Computed values

rhombohedral ScInO3 (R32, No. 155), +3% biaxial strain in the (0001) plane, other dimensions held; SevenNet-0 (machine-learned potential); total energy per atom referenced to zero strain 27.04 meV per atom; mean in-plane stress σ∥ (positive = tensile) 10.82 GPa
monoclinic CaTiCl5 (C2/c, No. 15), +0.75% uniaxial strain along [001]; PET-OMat-S (machine-learned potential); total energy per atom referenced to zero strain 0.251 meV per atom; longitudinal stress in uniaxial tension (+) or compression (−) 0.371 GPa
cassiterite (SnO2), -1.2% biaxial strain in the (110) plane; PBEsol; total energy per atom referenced to zero strain 5.789 meV per atom; mean in-plane stress σ∥ (positive = tensile) -6.539 GPa
BN, 2D slab, +0.75% biaxial strain in its plane; GFN1-xTB (tight binding); total energy per atom referenced to zero strain 3.424 meV per atom; mean in-plane 2D stress (positive = tensile) 2.645 N/m
In3PSb2 (Imm2), -1.5% uniaxial strain along [100]; PBEsol; total energy per atom referenced to zero strain 1.457 meV per atom; longitudinal stress in uniaxial tension (+) or compression (−) -0.994 GPa
L12 LuAl3 (Pm-3m, No. 221), +2% biaxial strain in the (001) plane; PET-OMAD-S (machine-learned potential); total energy per atom referenced to zero strain 4.804 meV per atom; mean in-plane stress σ∥ (positive = tensile) 2.372 GPa
rhombohedral KAsF6, -3% uniaxial strain along [11-20]; PET-MAD-S 1.6 (machine-learned potential); total energy per atom referenced to zero strain 1.410 meV per atom; longitudinal stress in uniaxial tension (+) or compression (−) -1.157 GPa
Cd2Zn8S8TeSe (Pm), -1.5% uniaxial strain along [100]; Stillinger-Weber (force field); total energy per atom referenced to zero strain 1.547 meV per atom; longitudinal stress in uniaxial tension (+) or compression (−) -1.477 GPa